Compound  Symmetry  Case  Functional  Remark  Result
MgSiN2  P3m1, No. 156  copper-for-magnesium substitution, site fraction 1/9  DFT-PBEsol  -  a-axis lattice constant 3.062 Å; c lattice constant 5.297 Å; average of the 4 shortest interatomic distances from the doping site 1.975 Å; relative change in volume per atom -1.038 %
Sn4Ni3(001) surface  C2/m, No. 12  15.0 Å slab  DFT-PBEsol  -  density of states within about 0.2 eV of the Fermi energy 0.556 states/eV per atom
TiSiO4  Cmmm  (010) surface, 6.2 Å film  DFT (LDA)  -  E_vac − E_CBM 6.63 eV
nitratine (NaNO3)  R-3c, No. 167  calcium-for-sodium substitution, site fraction 1/8  DFT-PBE  -  a-axis lattice constant 5.139 Å; c lattice constant 17.21 Å; average of the 6 shortest interatomic distances from the doping site 2.384 Å; relative change in volume per atom 0.166 %
NaK4Cl5(100) surface  C2/m, No. 12  19.1 Å slab  DFT-HSE06  -  E_vac − E_CBM 1.07 eV
Be4CdS3Se2  R3m, No. 160  -  B3LYP  -  calculated maximum bandgap in the neighbourhood of the Fermi energy 3.595 eV; calculated gap between the highest occupied and lowest unoccupied levels 3.595 eV
2H-MoTe2  P63/mmc  sheet, 4 layers  rev-vdW-DF2  -  hole effective mass (harmonic mean over directions) 1.624 mₑ
Bi3SbTe6  Pm, No. 6  -  HSE06@PBE  -  calculated energy band gap 0.46 eV
InSbTe3  -  neutral antimony vacancy defect in a sheet, cell size N_atoms = 20  DFT-PBEsol  -  thickness between the outermost atoms 7.612 Å; average outward displacement of the defect's nearest neighbors -0.302 Å; maximum host-atom displacement 1.136 Å
Cu4Sc3Y  Im-3m, No. 229  -  DFT-r2SCAN  -  average volume per atom 17.9 Å³ per atom
MgGeTi2O6  R3, No. 146  -  SevenNet-0 (machine-learned potential)  doubtful: the cell and its end members may not have kept one structure  ΔE_mix vs. R-3 MgTiO3 and R-3 GeTiO3 103.5 meV atom⁻¹
zinc blende AlP  F-43m, No. 216  neutral antisite aluminum on the phosphorus sublattice, 32-atom simulation cell, P-rich chemical potentials  DFT-PBEsol  doubtful: it includes the strain energy of another functional's geometry  defect formation enthalpy ΔH_f 5.57 eV
HfTe2  P-3m1, No. 164  -  PBE+D3(BJ)  -  heat of formation -0.82 eV/atom
wurtzite HgTe(10-10) surface  P63mc, No. 186  15.9 Å slab  PBEsol+D3(BJ)  doubtful: it includes the strain energy of another functional's geometry  surface energy per unit area 0.34 J/m²
PbCd(11-20) surface  R-3m, No. 166  11.8 Å slab  DFT-PBEsol  -  calculated energy band gap 0.00 eV
InLiO2(11-20) surface  R-3m, No. 166  6.4 Å slab  DFT-r2SCAN  doubtful: it includes the strain energy of another functional's geometry  surface energy per unit area 1.54 J/m²
MgTi(110) surface  Pm-3m, No. 221  7.1 Å slab  DFT-r2SCAN  -  density of states within about 0.2 eV of the Fermi energy 1.604 states/eV per atom
ZnMg2O3  P21/m, No. 11  neutral zinc vacancy defect, 24-atom supercell, referenced to the pure elements  SevenNet-0 (machine-learned potential)  -  defect formation enthalpy ΔH_f 4.84 eV
HfSTe  P3m1, No. 156  -  DFT (LDA)  -  density of states within about 0.2 eV of the Fermi energy 0.243 states/eV per atom; avg. Fermi velocity v_F 3.990 10⁵ m/s
Cd2SeTe(11-20) surface  P3m1, No. 156  11.1 Å slab  PET-OMat-S (machine-learned potential)  -  surface energy per unit area 0.16 J/m²
FeNi2  I4/mmm  (110) surface, 5.3 Å film  DFT-PBE  -  density of states within about 0.2 eV of the Fermi energy 1.177 states/eV per atom; largest on-site spin moment 2.992 Bohr magnetons
MoTiHf2C4(010) surface  C2/m, No. 12  4.7 Å slab  DFT-PBEsol  -  E_vac − E_F 3.86 eV
Sc2S2Se  I-4m2, No. 119  -  PBE0  -  calculated direct gap E_g,dir 2.078 eV
γ-InSe  R3m  Ga substituting for In (site 1 of 2), 1 in 14  PBE+D3  doubtful: it includes the strain energy of another functional's geometry  energy of substitution -0.08 eV